| compound | symmetry | system | functional | remark | E_f [eV atom⁻¹] | measured |
|---|---|---|---|---|---|---|
| Sc₄Ag₂CuAl | R3̄m | - | DFT (LDA) | doubtful: it includes the strain energy of another functional's geometry | -0.35 | - |
| Co3Ga2 | P4/mmm | - | DFT-PBEsol | - | -0.23 | - |
| cesium bromide | P6₃/mmc | - | hybrid DFT (HSE06) | - | -1.95 | CsBr (CsCl type, Pm-3m): formation enthalpy -94.3 kcal/mol (298 K) |
| Ta2VO6 | C2/m | - | DFT (r2SCAN) | - | -2.86 | - |
| TiSn₄S₈Se₂ | C2/m | sheet, layer number N = 1 | PET-OMAD-S+D3(BJ) (machine-learned potential) | - | -0.55 | - |
| HfTi5Rh8In2 | P2/m | - | PET-OMAD-S (machine-learned potential) | - | -0.74 | - |
| zirconium(IV) sulfide | R3̄m | sheet, layer number N = 1 | SevenNet-l3i5+D3(BJ) (machine-learned potential) | - | -1.53 | - |
| BaSnGe | P2/c | - | hybrid DFT (HSE06) | doubtful: it includes the strain energy of another functional's geometry | -0.57 | - |
| Au13Cu2 | P-1 | - | MACE-MPA-0 (machine-learned potential) | - | 0.00 | - |
| Nb₄GaGe | P4/mcc | - | DFT-PBEsol | - | -0.37 | - |
| Ti₄N | Pm3̄m | - | vdW-DF2 | doubtful: it includes the strain energy of another functional's geometry | -0.77 | - |
| LaYCu₂ | Fm3̄m | - | DFT (r2SCAN) | - | -0.16 | - |
| HfTe₄ | P4/mcc | - | DFT (r2SCAN) | - | -0.58 | - |
| CuAgAs₂O₄ | P1 | - | PBEsol+D3(BJ) | doubtful: it includes the strain energy of another functional's geometry | -0.71 | - |
| Pd₂CdIn₅ | Amm2 | - | AM05 | doubtful: it includes the strain energy of another functional's geometry | -0.28 | - |
| A15 niobium-germanium | Pm3̄n | - | DFT (LDA) | - | -0.32 | - |